{"formula": "the reaction Ti(NH3)Br* → TiBr* + NH3* on N/Ti-terminated TiN(100)", "xc": "harmonic transition-state theory on rev-vdW-DF2", "remark": "this method missed its lab check on barriers", "200 °C forward rate constant, log10(k/s⁻¹)": 6.7, "300 °C forward rate constant, log10(k/s⁻¹)": 7.7, "400 °C forward rate constant, log10(k/s⁻¹)": 8.4}
{"formula": "RhCl(CO)2 + Al → Rh(CO)2 + AlCl (all species adsorbed on Al/Rh-terminated RhAl(110))", "xc": "harmonic transition-state theory on r2SCAN+rVV10//rev-vdW-DF2", "remark": "the same calculation in rev-vdW-DF2 missed its lab check on barriers; close to its periodic image, so may depend on the cell's size", "log10 of the forward rate coefficient in s⁻¹ per surface site at 200 °C, for unit coverages of the reactants": 8.9, "log10 of the forward rate coefficient in s⁻¹ per surface site at 300 °C, for unit coverages of the reactants": 9.7, "log10 of the forward rate coefficient in s⁻¹ per surface site at 400 °C, for unit coverages of the reactants": 10.3, "log₁₀(k_−1/s⁻¹), reverse step, per site with θ = 1 for each reacting adsorbate, T = 300 °C": -5.0}
{"formula": "reaction SiCl2I2(a) → SiCl2I(a) + I(a) on IrSi(011), Si termination, b < a < c axis convention", "xc": "harmonic transition-state theory on rev-vdW-DF2", "remark": "this method missed its lab check on barriers; DFT didn't follow the whole path", "200 °C forward rate constant, log10(k/s⁻¹)": 11.7, "300 °C forward rate constant, log10(k/s⁻¹)": 11.8, "400 °C forward rate constant, log10(k/s⁻¹)": 11.9, "log₁₀(k_−1/s⁻¹), reverse step, per site with θ = 1 for each reacting adsorbate, T = 300 °C": -3.3, "log10 of the fraction of gas-phase collisions with the surface that lead to reaction at 300 °C": 0.0}
{"formula": "Al(CH3)3_ads + RhCl(CO)2_ads → Al(CH3)3Cl_ads + Rh(CO)2_ads over Rh(111)", "xc": "harmonic transition-state theory on rev-vdW-DF2", "remark": "this method missed its lab check on barriers; only an estimate, as no saddle converged", "log10 of the forward rate coefficient in s⁻¹ per surface site at 200 °C, for unit coverages of the reactants": 1.6, "log10 of the forward rate coefficient in s⁻¹ per surface site at 300 °C, for unit coverages of the reactants": 3.7, "log10 of the forward rate coefficient in s⁻¹ per surface site at 400 °C, for unit coverages of the reactants": 4.8}
{"formula": "decomposition of surface-bound MoO(OH) to surface-bound MoO and OH on silicon-terminated tetragonal MoSi2(112)", "xc": "harmonic transition-state theory on RPBE//rev-vdW-DF2", "200 °C forward rate constant, log10(k/s⁻¹)": 2.4, "300 °C forward rate constant, log10(k/s⁻¹)": 4.1, "400 °C forward rate constant, log10(k/s⁻¹)": 5.2, "log₁₀(k_−1/s⁻¹), reverse step, per site with θ = 1 for each reacting adsorbate, T = 300 °C": 1.1}
{"formula": "reaction SiI* → I* + Si* on Ni/Si-terminated NiSi(010) (axes b < a < c)", "xc": "harmonic transition-state theory on optB88-vdW//rev-vdW-DF2", "remark": "the same calculation in rev-vdW-DF2 missed its lab check on barriers; the saddle is mainly another motion than the bond's breaking", "200 °C forward rate constant, log10(k/s⁻¹)": 9.1, "300 °C forward rate constant, log10(k/s⁻¹)": 9.7, "400 °C forward rate constant, log10(k/s⁻¹)": 10.1, "log₁₀(k_−1/s⁻¹), reverse step, per site with θ = 1 for each reacting adsorbate, T = 300 °C": 8.7}
{"formula": "Al(Me-amd)(C2H5)2* → Al(Me-amd)(C2H5)* + C2H5* on the Al/Co-terminated CoAl(110) surface", "case": "Me-amd: N,N'-dimethylacetamidinate", "xc": "harmonic transition-state theory on r2SCAN+rVV10//rev-vdW-DF2", "remark": "the same calculation in rev-vdW-DF2 missed its lab check on barriers; the slab's lower magnetic state isn't used", "200 °C forward rate constant, log10(k/s⁻¹)": 10.3, "300 °C forward rate constant, log10(k/s⁻¹)": 10.6, "400 °C forward rate constant, log10(k/s⁻¹)": 10.7, "log₁₀(k_−1/s⁻¹), reverse step, per site with θ = 1 for each reacting adsorbate, T = 300 °C": 4.1, "log10 of the fraction of gas-phase collisions with the surface that lead to reaction at 300 °C": 0.0}
{"formula": "BN(C(CH3)(NCH3))(CH3)* → Me-amd* + B* on Cu(111)", "case": "Me-amd: N,N'-dimethylacetamidinate", "xc": "harmonic transition-state theory on rev-vdW-DF2", "remark": "this method missed its lab check on barriers", "200 °C forward rate constant, log10(k/s⁻¹)": -9.8, "300 °C forward rate constant, log10(k/s⁻¹)": -6.0, "400 °C forward rate constant, log10(k/s⁻¹)": -3.2, "log₁₀(k_−1/s⁻¹), reverse step, per site with θ = 1 for each reacting adsorbate, T = 300 °C": 10.3}